According to PBEsol, an O atom in an interstitial site of the asymmetric 64° (8 9̄ 1 12)/(3 2 5̄ 1̄8) GB in hcp Ru (site at rank 12 of 159 in descending stability according to a machine-learned interatomic potential, solute atoms per area 0.8 nm⁻²) (remark: not checked against measurements; the solute changed the boundary's structure) has a segregation energy vs. lowest-energy bulk site in Ru (E_seg < 0: bound) of -2.13 eV. At the RPBE on r2SCAN geometries level, the (111) ISF in fcc Cu₀.₂₅Au₀.₇₅ solid solution with random site occupancy (no solute redistribution) (remark: the same calculation in r2SCAN missed its lab check) shows an areal fault energy of 38.8 mJ/m².